First-principles data

Task: estimate the optB86b-vdW result for the Se_S defect in AsSbSTe2 [R3m] (1 in 7) (remark: doubtful: it includes the strain energy of another functional's geometry).
Answer: substitution energy 0.1 eV

Q: What does LDA give for a neutral W vacancy (next to 6 Se) in WSSe [P-6m2] (24-atom cell)?
A: The total spin moment per cell is 0.000 μB and the largest single-site spin moment (m_max) is 0.000 μB.